Calculated properties

According to transition-state theory on HSE06-D3(BJ)//r2SCAN+rVV10 with a ωB97M-V cluster correction, the etch step (*O)3GeF + HCl(g) → (*O)2GeClF + *OH (HCl breaking the Ge-O back bond; Ge in place of the reacting Si atom) on α-cristobalite SiO₂ cut along the (101) plane and hydroxylated to 4.9 Q³ Si–OH groups per nm² (1.63 nm² supercell) (remark: r2SCAN+rVV10 missed its lab check on barriers) has a log10 of the elementary-step rate per free surface site in s⁻¹ from the gas at p = 1 Torr and T = 25 °C of -10.3, a log10 of the elementary-step rate per free surface site in s⁻¹ from the gas at p = 1 Torr and T = 250 °C of -4.8, a log10 of the elementary-step rate per free surface site in s⁻¹ from the gas at p = 1 Torr and T = 600 °C of -1.9, a log₁₀ of the surface reaction rate constant k (s⁻¹) from the adsorbed state at 25 °C of -5.3, a log₁₀ of the surface reaction rate constant k (s⁻¹) from the adsorbed state at 250 °C of 1.9 and a log₁₀ of the surface reaction rate constant k (s⁻¹) from the adsorbed state at 600 °C of 5.6.
At the transition-state theory on r2SCAN+rVV10 level, the reaction SiHCl3(g) → SiCl3* + H* (dissociative adsorption; SiCl3 goes to the Si rest atom and H to the Si adatom) at an adatom and the nearest rest atom (bare Si and bare Si) on clean Si(111)-2×2 with adatoms (1.54 nm² surface cell) (remark: this method missed its lab check on barriers; a barrierless path may exist) shows a common logarithm of the reaction rate in s⁻¹ per open site under 1 Torr of reactant gas at 400 °C of 1.2, a common logarithm of the reaction rate in s⁻¹ per open site under 1 Torr of reactant gas at 600 °C of 1.3, a common logarithm of the reaction rate in s⁻¹ per open site under 1 Torr of reactant gas at 800 °C of 1.4, a common logarithm of the reaction rate in s⁻¹ per open site under 1 Torr of reactant gas at 1000 °C of 1.4, a log10 k for the surface reaction of the adsorbed reactant (k in s⁻¹, 400 °C) of 9.2 and a log10 k for the surface reaction of the adsorbed reactant (k in s⁻¹, 600 °C) of 9.8.